Calculated properties

When ice XI (dihydrogen monoxide) is calculated with DFT (r2SCAN), the net spin moment is 0.00 μ_B/atom. We ran DFT (r2SCAN) on Lu$_{4}$Mn [#164] (remark: the magnetic order is undecided) and found that its net spin moment is 0.00 μ_B/atom. When Cs$_{3}$Pd$_{6}$S$_{8}$ [#38] is calculated with DFT (r2SCAN), the net spin moment is 0.06 μ_B/atom. When LaThVN4 [P21] is calculated with r²SCAN+rVV10, the net spin moment is 0.00 μ_B/atom. When nickel(II) dichromate [#4] is calculated with DFT (PBE), the net spin moment is 0.00 μ_B/atom. When BaCu$_{4}$Sn$_{2}$ [#166] is calculated with DFT (r2SCAN), the net spin moment is 0.00 μ_B/atom. We ran hybrid DFT (HSE06) on Na$_{2}$CdSe$_{2}$ [#122] and found that its net spin moment is 0.00 μ_B/atom. We ran r²SCAN+rVV10 on RbFeBeAs$_{2}$ [#66] and found that its net spin moment is 0.00 μ_B/atom.